{"compound": "gaseous Ru(CH3N(CH3)NH)Cl3", "method": "ωB97M-V//ωB97X-D3(BJ)", "remark": "a ground state's spin is unsure", "energy of the triplet relative to the singlet [kJ/mol]": 8.8}
{"compound": "gaseous Ni(C2H5)Cl", "method": "r²SCAN-D4//ωB97X-D3(BJ)", "energy of the triplet relative to the singlet [kJ/mol]": 29.1}